r²SCAN+rVV10 predicts that column-ordered In-substituted AlN (16.7% of cations, whole columns along c) in the layered hexagonal structure with the buckling fixed at zero (Al40In8N48 supercell, cell shape and volume relaxed to zero stress) has an effective coordination of Al atoms of 4.3, a mean bond length around Al of 1.948 Å, an effective coordination of In atoms of 5.0, a mean bond length around In of 2.148 Å, an effective coordination of N atoms of 4.3 and a mean bond length around N of 1.973 Å.

r²SCAN+rVV10 predicts that layered hexagonal (held flat) Al0.67Sc0.33N with Y on 8.33% of the cation sites (stress-free, one quasi-random Al28Sc16Y4N48 cell) has an effective coordination of Al atoms of 4.4, a mean bond length around Al of 1.984 Å, an effective coordination of Sc atoms of 4.8, a mean bond length around Sc of 2.122 Å, an effective coordination of Y atoms of 4.9 and a mean bond length around Y of 2.230 Å.

r²SCAN+rVV10 predicts that P21/c Hf0.5Zr0.5O2 co-doped with 12.5% Al and 6.25% Si on the cation sublattice, charge-compensated by vacancies on 3.12% of O sites (zero pressure, one Hf13Zr13Al4Si2O62 SQS) has an effective coordination of Al atoms of 5.0, a mean bond length around Al of 1.885 Å, an effective coordination of Hf atoms of 6.2, a mean bond length around Hf of 2.104 Å, an effective coordination of Zr atoms of 6.3 and a mean bond length around Zr of 2.121 Å.

r²SCAN+rVV10 gives sphalerite-type AlN with Lu occupying 41.7% of the cation sublattice (zero pressure, one Al28Lu20N48 SQS) an effective coordination of Al atoms of 4.0, a mean bond length around Al of 1.925 Å, an effective coordination of Lu atoms of 4.0, a mean bond length around Lu of 2.168 Å, an effective coordination of N atoms of 3.6 and a mean bond length around N of 1.987 Å.